Simulation summary

DFT (PBEsol) run on WIr, slab cut parallel to the (110) plane, thickness ≈ 8 Å, Pt substituted for the outermost Ir finished: mean nearest-neighbour distance = 2.599 angstrom, thickness between the outermost atoms = 6.846 angstrom, substituent–host NN distance in the slab = 2.619 angstrom
r2SCAN meta-GGA run on AlNbO4 (aluminum niobate) (#13), tin atom occupying an aluminum lattice site, substitution level 1/8 finished: unit-cell parameter a = 4.565 angstrom, b lattice parameter = 5.492 angstrom, c = 4.923 angstrom, ⟨d⟩ from the doped site to its 6 NNs = 2.048 angstrom, relative change in volume per atom = 2.514 %
r2SCAN meta-GGA run on Sr2CuPAs (Cmc21) finished: electronic DOS in a window of about ±0.4 eV centered on the Fermi energy = 0.488 states/eV per atom
r2SCAN meta-GGA run on ZrTiN2 (P-3m1), neutral Ti-on-Zr antisite (site 2 of 2), 48-atom cell finished: mean outward relaxation of the nearest neighbours around the defect = -0.060 angstrom, largest host-atom relaxation distance = 0.062 angstrom